First-principles data

ordered W0.5Mo0.5 (P2/m) by GGA-PBE (remark: doubtful: it includes the strain energy of another functional's geometry) -> formation energy from the elements 0.01 eV/atom
MgSnAs2 (R3m) by GGA-PBE (remark: doubtful) -> average DOS within approximately ±0.2 eV of the Fermi level 0.077 states/eV per atom